Computed values

HSE predicts that a (010) film of TiPt2 (about 8 Å thick, with Pd for the outermost Pt) has a spin polarisation near the Fermi level of 7.75 % and a largest spin moment on one atom of 0.808 μB.

PET-MAD-S 1.6 (machine-learned potential) predicts that Ag4In (I4/m) has a shear modulus (Hill average) of 22.27 GPa, a Young's modulus (Hill average) of 60.95 GPa, an elastic constant C11 of 100.7 GPa, an elastic constant C12 of 60.91 GPa, an elastic constant C13 of 70.18 GPa and an elastic constant C33 of 92.33 GPa.

PET-OMat-S (machine-learned potential) gives SmOF (Pnma) a volume of 13.6 Å³ per atom.

optB88-vdW predicts that Ta4Ru2NiPdSn4 (I-4) (remark: doubtful: it includes the strain energy of another functional's geometry) has an energy of formation of -0.16 eV per atom.

r²SCAN predicts that HfZr$_{3}$Sb$_{2}$P$_{2}$ (P3m1) (remark: without LO-TO splitting) has a top optical phonon of 371 cm⁻¹.

GGA-PBEsol gives $\mathrm{W_{La}}$ (site 1 of 2) in C-type La$_{2}$O$_{3}$ (on 1 of 16 sublattice sites) (remark: doubtful: differences from other cells or methods may come from unequal k-meshes, smearings or other settings) a largest spin moment on one atom of 1.427 μB.

HSE predicts that BaBi$_{3}$(111) (Pm$\bar{3}$m) (slab thickness = 8.8 Å) has a work function of 3.41 eV.

HSE gives InGaAs2 (I-42m) an energy of formation of -0.40 eV per atom.